Task: estimate the HSE06-D3(BJ)//r²SCAN+rVV10 result for the etch step (*O)2SiF2 + HF(g) + HF(g) → (*O)SiF3 + *OH + HF(g) (HF breaking the Si-O back bond, with a second HF as the proton's relay; once the site has reacted with 2 HF) on α-quartz SiO2(0001) (bare, siloxane-bridged surface, no silanols) (1.44 nm² supercell) (remark: r2SCAN+rVV10 missed its lab check on barriers).
Answer: activation barrier (from the adsorbed state) 0.91 eV, transition-state energy (relative to the separated reactants) 0.22 eV and reverse barrier (from the adsorbed products) 0.78 eV